Computed values

PBEsol run on TiAl in P4/mmm, L10 structure, in shear on (001) along [110], other stresses relaxed (remark: not checked against measurements; in r2SCAN an instability sets in before the peak) finished: critical engineering shear strain at the stress peak = 24.5 %
RPBE run on cubic cobalt disilicide in Fm-3m, no. 225, fluorite, sheared on the (110) plane in the [001] direction, all other stresses relaxed to zero (remark: not checked against measurements; in r2SCAN an instability sets in before the peak) finished: critical engineering shear strain at the stress peak = 33.6 %